Computed values

According to SevenNet-l3i5 (machine-learned potential), Sb_Te in Al1 Na1 S1 Te1 (Pmm2, No. 25) (1 in 8) has a ΔE_sub of 0.8 eV. According to PBE, Ga_Si (site 2 of 2) in C2 Si1 W1 (P3m1, No. 156) (1 in 8) has a ΔE_sub of 1.5 eV. At the PBE level, Cl_S (site 2 of 3) in Nb1 S3 Te1 W1 (P3m1, No. 156) (1 in 12) (remark: doubtful: it includes the strain energy of another functional's geometry) shows a ΔE_sub of -0.7 eV. At the PBE+D3(BJ) level, a vanadium substitutional on tungsten (site 1 of 2) in Re1 Se8 Ta1 W2 (Pmm2, No. 25) (1 in 4) shows a ΔE_sub of -0.4 eV. According to r2SCAN+rVV10, As_Si (next to 3 Hf and 6 Rh) in Ge1 Hf3 Rh3 Si2 (P3, No. 143) (1 in 6) (remark: doubtful: it includes the strain energy of another functional's geometry) has a ΔE_sub of 0.5 eV. According to LDA, Br_Se in Mo1 Se1 Te1 (P-6m2, No. 187) (1 in 8) has a ΔE_sub of 0.8 eV. According to PBEsol, Mg_Al in alpha-silver aluminum oxide (1 in 7) (remark: doubtful: it includes the strain energy of another functional's geometry) has a ΔE_sub of 2.4 eV. According to PBE, Ta substituting for Nb in TiNbSi2 (Immm) (1 in 8) has a ΔE_sub of 0.2 eV. According to PBE, Hg substituting for Ga in Ga2MoO6 (P42/mnm) (1 in 8) has a ΔE_sub of 5.5 eV. At the PBE level, Co_Si in Si1 Sn1 (R-3m, No. 166) (1 in 14) (remark: doubtful: it includes the strain energy of another functional's geometry) shows a ΔE_sub of 1.5 eV. According to PBE, Sb_Sn in Pb1 Se1 Sn1 Te1 (R3m, No. 160) (1 in 7) (remark: doubtful: the cells may differ in a second way, such as a distortion that only some of them made, so their differences needn't come from the stated change) has a ΔE_sub of 0.8 eV. At the r2SCAN+D4 level, Ba_La in Al6 La1 (P4/nbm, No. 125) (1 in 4) (remark: doubtful: it includes the strain energy of another functional's geometry) shows a ΔE_sub of 1.6 eV. At the PBEsol level, Ga_Ge (9-fold site) in Ge3 Ta5 (Fmmm, No. 69) (1 in 12) (remark: doubtful: it includes the strain energy of another functional's geometry) shows a ΔE_sub of 0.0 eV. At the PBE level, Pb_Nb in N2 Nb1 Ta1 (Pmma, No. 51) (1 in 8) shows a ΔE_sub of 6.4 eV. According to r2SCAN+rVV10, Ni substituting for Co in YCoGa5 (P4/mmm) (1 in 4) has a ΔE_sub of -0.2 eV. At the LDA level, In_Ga in cadmium gallate spinel (1 in 8) (remark: doubtful: it includes the strain energy of another functional's geometry) shows a ΔE_sub of 0.9 eV. According to PBE, Ag_Ti (site 1 of 3) in Si4 Ta1 Ti3 (Pmmm, No. 47) (1 in 12) has a ΔE_sub of 2.2 eV. According to AM05, B_Si (site 1 of 5) in Ge7 Si5 (P3m1, No. 156) (1 in 15) (remark: doubtful: it includes the strain energy of another functional's geometry) has a ΔE_sub of 0.8 eV. At the MACE-MPA-0 (machine-learned potential) level, V substituting for Ti in a sheet of TiS2 (1 in 12) shows a ΔE_sub of 1.4 eV. According to PET-MAD-S 1.6 (machine-learned potential), Ga substituting for Sn in Sn2CSi (P-4m2) (1 in 16) has a ΔE_sub of -0.4 eV. According to optB88-vdW, Si_As (site 1 of 2) in As3 Sn4 (R-3m, No. 166) (1 in 12) (remark: doubtful: it includes the strain energy of another functional's geometry) has a ΔE_sub of 1.0 eV. According to PBEsol, Si_In (4-fold site) in C1 In2 S1 (P3m1, No. 156) (under +1% of biaxial strain in the (0001) plane (on the ordered crystal's own axes), 1 in 18) has a ΔE_sub of 0.6 eV. At the PBE level, Sn_Al (next to 2 As and 2 P) in Al3 As1 Ga3 P5 (P1, No. 1) (1 in 6) (remark: doubtful) shows a ΔE_sub of 2.0 eV. At the PET-MAD-S 1.6+D3(BJ) (machine-learned potential) level, Te_Sb in Al1 As1 Ga1 Sb1 (P3m1, No. 156) (under -2% of biaxial strain in the (0001) plane (on the ordered crystal's own axes), 1 in 9) shows a ΔE_sub of -0.2 eV.